{"compound": "CsAl2S3Br", "space_group": "C2", "method": "HSE06 hybrid DFT", "computed band gap [eV]": 4.82}